Computed values

Q: What does DFT-LDA give for an atomically thin sheet of Ge2TeSe (remark: doubtful: it includes the strain energy of another functional's geometry)?
A: The ΔE_mix vs. isostructural 2D GeSe and 2D GeTe is 10.35 meV atom⁻¹.